Simulation summary

compound, symmetry, system, method, remark, lowest stable charge [e]
α-aluminium oxide, R-3c, Cr interstitial, DD-RSH-CAM, a lower state may be missing; a further charge may be stable; this method missed its lab check, 0.00
monoclinic Al₇BN₈, Cm, "Mo atom occupying an Al lattice site, an ordered alloy, on the 4b site with 4 N neighbours at a mean 1.90 Å", HSE06, a charge may not be stable; a further charge may be stable; the carriers may be the host's own, -3
Si2ON2, Cmc21, Nb on Si's site, DD-RSH-CAM, the carriers may be the host's own; a charge may not be stable; this method missed its lab check, -3
3C-silicon carbide, F-43m, Zr atom occupying a C lattice site, r²SCAN with HSE06 band edges, -, 0.00
monoclinic HfO2, P21/c, interstitial F, r²SCAN with HSE06 band edges, a lower state may be missing, -1
B3 aluminum arsenide, -, Sn atom occupying an As lattice site, r²SCAN with HSE06 band edges, this method missed its lab check, -1
trigonal yttrium oxyfluoride, -, Zr atom occupying an Y lattice site, DD-RSH-CAM, a further charge may be stable; the carriers may be the host's own; a charge may not be stable; this method missed its lab check, -3
ZrO2, Pca21, "B on O's site, on the 4a site with 4 Zr + 3 O neighbours at a mean 2.35 Å", r²SCAN with HSE06 band edges, a charge may not be stable; a further charge may be stable, -3
cubic gallium(III) arsenide, -, Fe interstitial, r²SCAN with HSE06 band edges, a lower state may be missing, 0.00
orthorhombic antimony(III) selenide, Pnma, "Er atom occupying a Sb lattice site, on the 4c site with 6 Se neighbours at a mean 2.95 Å", HSE06, a charge may not be stable, -2
2H-WSe2, P63/mmc, La on W's site, r²SCAN+rVV10 with HSE06 band edges, a charge may not be stable; this method missed its lab check, -3
zinc-blende gallium antimonide, F-43m, O atom occupying a Sb lattice site, DD-RSH-CAM, a charge may not be stable; this method missed its lab check, -3
sphalerite zinc telluride, -, Sb atom occupying a Te lattice site, DD-RSH-CAM, a lower state may be missing; a further charge may be stable; this method missed its lab check, -1
cubic ordered In₀.₇₅Al₀.₂₅As, P-43m, "P interstitial, an ordered alloy", DD-RSH-CAM, a lower state may be missing; a further charge may be stable; a charge may not be stable; this method missed its lab check, -1
monoclinic ordered Sc₀.₁₂₅Al₀.₈₇₅N, Cm, "Ge atom occupying an Al lattice site, an ordered alloy, on the 2a site with 4 N neighbours at a mean 1.91 Å", DD-RSH-CAM, a charge may not be stable; a further charge may be stable; this method missed its lab check, -3
cubic ordered InAs₀.₂₅P₀.₇₅, P-43m, "Ru interstitial, an ordered alloy", DD-RSH-CAM, a lower state may be missing; this method missed its lab check, 0.00
orthorhombic germanium monoselenide, -, Ni interstitial, HSE06, a lower state may be missing; a further charge may be stable; this method missed its lab check, 0.00
CuAu-ordered Ga₀.₅Al₀.₅As, -, "Cr atom occupying a Ga lattice site, an ordered alloy", r²SCAN with HSE06 band edges, a charge may not be stable; this method missed its lab check, -2
cubic boron arsenide, -, Na atom occupying a B lattice site, DD-RSH-CAM, a charge may not be stable, -2
h-boron nitride, P6₃/mmc, As interstitial, HSE06, a lower state may be missing; a further charge may be stable; this method missed its lab check, -2
MgAl2O4 spinel, Fd-3m, interstitial As, r²SCAN with HSE06 band edges, a lower state may be missing; the guest may have taken a host atom's site, -3
beta-gallia, -, "Fe atom occupying a Ga lattice site, on the 4i site with 6 O neighbours at a mean 2.00 Å", r²SCAN with HSE06 band edges, a further charge may be stable; this method missed its lab check, -1
ζ-niobia, -, Sn atom occupying a Nb lattice site, DD-RSH-CAM, this method missed its lab check, -1
tetragonal ordered Ge₀.₂₅Si₀.₇₅, P-4m2, "Pd atom occupying a Ge lattice site, an ordered alloy", r²SCAN with HSE06 band edges, a charge may not be stable; this method missed its lab check, -1
3R-molybdenum(IV) sulfide, -, Na atom occupying a Mo lattice site, HSE06, a charge may not be stable, -3
orthorhombic ordered Hf₀.₅Zr₀.₅O₂, Cmmm, "F atom occupying an O lattice site, on the 4g site with 1 Hf + 2 Zr neighbours at a mean 2.10 Å", DD-RSH-CAM, a lower state may be missing; the carriers may be the host's own; a charge may not be stable; a further charge may be stable; this method missed its lab check, -1
ferroelectric LiNbO3, R3c, interstitial Cu, DD-RSH-CAM, a lower state may be missing; the guest may have taken a host atom's site; a further charge may be stable; this method missed its lab check, 0.00
tetragonal BaTiO3, P4mm, interstitial C, DD-RSH-CAM, the perfect host is probably unstable at 0 K; a charge may not be stable; a lower state may be missing; this method missed its lab check, -2
2H-molybdenum ditelluride, P6₃/mmc, As atom occupying a Mo lattice site, DD-RSH-CAM, a charge may not be stable; this method missed its lab check, -2
B20 ruthenium monosilicide, -, Te atom occupying a Si lattice site, DD-RSH-CAM, a further charge may be stable; this method missed its lab check, 0.00
wurtzite gallium(III) nitride, P6₃mc, Pd atom occupying a Ga lattice site, r²SCAN with HSE06 band edges, a charge may not be stable, -2
diamond cubic silicon, -, Zr on a lattice site, r²SCAN with HSE06 band edges, -, 0.00